Calculated properties

| Compound | System | Functional | Remark | Result |
|---|---|---|---|---|
| hydroxylated hexagonal La2O3(0001), with 10.0 OH per nm² | Cl atom (bonded to La of the surface; accepting 4 H bonds from O) of reacted SiCl4 (split into Cl3Si (on O) and Cl (on La)), coverage 0.83 per nm² | r2SCAN ΔSCF on r2SCAN+rVV10 geometries | its lab check passed, but had no case like this; one of several forms of this termination; the surface is metastable, as it has a lower form; other products may be lower; a little less sure, as it converged slowly | Cl 2p3/2 core ionization energy (relative to the vacuum level of the surface with no adsorbate, calibrated using one experimental peak) 201.06 eV |
| clean (100)-oriented TiN surface | Cl atom (bonded to Ti of the surface; one of 2 alike) of reacted GaCl3 (split into ClGa (on Ti) and 2 × Cl (on Ti)), coverage 0.86 per nm² | PBEsol ΔSCF on r2SCAN+rVV10 geometries | its lab check passed, but had no case like this; other products may be lower | Cl 2p3/2 core-level binding energy relative to E_F (calibrated against one experimental peak) 198.42 eV |
| amorphous SiO2 with a surface OH density of 4.1 nm⁻² | Cl atom (in Cl2Ge; bonded to Ge; one of 2 alike) of the adsorbed product of the step O-H* + O-GeCl3* → (O)2GeCl2* + HCl (earlier: GeCl4 binds at O-H and loses Cl as HCl), coverage 0.69 per nm² | HSE06 ΔSCF on r2SCAN+rVV10 geometries | its lab check passed, but had no case like this; one small patch, and a learned potential made the glass; the surface is metastable, as it has a lower form; the product may have lower forms | Cl 2p3/2 core ionization energy (relative to the vacuum level of the surface with no adsorbate, calibrated using one experimental peak) 205.88 eV |
| clean (-111) face of ZrO2 in the monoclinic phase | Cl atom (bonded to 2 Zr of the surface) of reacted PCl3 (split into Cl2P (on O and Zr) and Cl (on Zr)), coverage 0.75 per nm² | HSE06 ΔSCF on r2SCAN+rVV10 geometries | its lab check passed, but had no case like this; other products may be lower | Cl 2p3/2 core ionization energy (relative to the vacuum level of the surface with no adsorbate, calibrated using one experimental peak) 203.29 eV |
| amorphous HfO2 with a surface OH density of 6.7 nm⁻² | Cl atom (bonded to In; accepting an H bond from O; one of 2 alike) of intact adsorbed InCl3, coverage 0.84 per nm² | PBEsol ΔSCF on r2SCAN+rVV10 geometries | its lab check passed, but had no case like this; one small patch, and a learned potential made the glass | Cl 2p3/2 core ionization energy (relative to the vacuum level of the surface with no adsorbate, calibrated using one experimental peak) 203.21 eV |
| NH2/H-terminated AlN(10-10) (one NH2 on each top-layer Al, one H on each top-layer N) | Cl atom (bonded to Si; accepting an H bond from N; one of 2 alike) of intact adsorbed SiH2Cl2, coverage 1.08 per nm² | PBEsol ΔSCF on r2SCAN+rVV10 geometries | its lab check passed, but had no case like this; partly dissociated, with a bond stretched by over 18% | Cl 2p3/2 core ionization energy (relative to the vacuum level of the surface with no adsorbate, calibrated using one experimental peak) 201.74 eV |
| clean bixbyite Y2O3(111) surface | Cl atom (bonded to 3 Y of the surface) of reacted SiMe3Cl (split into C3H9Si (on O and Y) and Cl (on Y)), coverage 0.52 per nm² | PBEsol ΔSCF on r2SCAN+rVV10 geometries | its lab check passed, but had no case like this; other products may be lower | Cl 2p3/2 core ionization energy (relative to the vacuum level of the surface with no adsorbate, calibrated using one experimental peak) 203.25 eV |
| Ge(100)-2×1 surface saturated with H–Ge–Ge–OH dimers, all oriented the same way within a row | Cl atom (bonded to Ge of the surface; accepting an H bond from O) of reacted Cl2 (split into Cl (on Ge) and Cl (with no bond to the surface)), coverage 0.78 per nm² | r2SCAN ΔSCF on r2SCAN+rVV10 geometries | other products may be lower | Cl 2p3/2 core ionization energy (relative to the vacuum level of the surface with no adsorbate, calibrated using one experimental peak) 203.39 eV |
| clean NiSi(010) slab (Miller indices referred to the Pnma cell with b shortest) | Cl atom (bonded to Si) of intact adsorbed SiMe2Cl2, coverage 0.89 per nm² | r2SCAN ΔSCF on r2SCAN+rVV10 geometries | its lab check passed, but had no case like this; the thin slab distorts; the surface is metastable, as it has a lower form; at best metastable, as a reacted form is lower | Cl 2p3/2 core-level binding energy relative to E_F (calibrated against one experimental peak) 200.41 eV |
| clean (111) surface of iridium | Cl atom (bonded to Si) of intact adsorbed SiMe2Cl2, coverage 0.98 per nm² | PBEsol ΔSCF on r2SCAN+rVV10 geometries | its lab check passed, but had no case like this; at best metastable, as a reacted form is lower; the hole is probably overscreened in this small cell; a charge-transfer final state, so the main line may lie higher | Cl 2p3/2 core-level binding energy relative to E_F (calibrated against one experimental peak) 199.73 eV |
| hydroxylated α-Al2O3(0001), with 15.3 bridging OH per nm² | Cl atom (in Cl4W; bonded to W; accepting 2 H bonds from O; one of 4 alike) of the adsorbed product of the step O-H* + WCl5 → O-WCl4* + HCl, coverage 0.73 per nm² | PBEsol ΔSCF on r2SCAN+rVV10 geometries | its lab check passed, but had no case like this; the product may have lower forms | Cl 2p3/2 core ionization energy (relative to the vacuum level of the surface with no adsorbate, calibrated using one experimental peak) 203.36 eV |
| (2×2) adatom and rest-atom reconstruction of bare Si(111) | Cl atom (in BCl2; bonded to B; one of 2 alike) of reacted BCl3 (split into BCl2 (on Si) and Cl (on Si)), coverage 0.65 per nm² | HSE06 ΔSCF on r2SCAN+rVV10 geometries | its lab check passed, but had no case like this; the real surface's full reconstruction is left out; other products may be lower; less sure, as electrons probably drifted into a level that the hole pulls down | Cl 2p3/2 core ionization energy (relative to the vacuum level of the surface with no adsorbate, calibrated using one experimental peak) 204.61 eV |
| clean (0001) surface of β-Si3N4 | Cl atom (in Cl4Si2; bonded to Si, and to Si of the surface; Cl-Si 2.22 Å, Cl-surface Si 2.33 Å) of reacted Si2Cl6 (split into Cl4Si2 (on N and Si) and 2 × Cl (on Si)), coverage 0.67 per nm² | PBEsol ΔSCF on r2SCAN+rVV10 geometries | its lab check passed, but had no case like this; the surface is metastable, as it has a lower form; other products may be lower | Cl 2p3/2 core ionization energy (relative to the vacuum level of the surface with no adsorbate, calibrated using one experimental peak) 206.00 eV |
| adsorbate-free CoSi2(111) cut to expose an intact Si-Co-Si sandwich layer | Cl atom (bonded to W; Cl-W 2.36 Å) of intact adsorbed WCl5, coverage 0.91 per nm² | RPBE ΔSCF on r2SCAN+rVV10 geometries | its lab check passed, but had no case like this; may be in another magnetic state; at best metastable, as a reacted form is lower; a charge-transfer final state, so the main line may lie higher | Cl 2p3/2 core-level binding energy relative to E_F (calibrated against one experimental peak) 197.33 eV |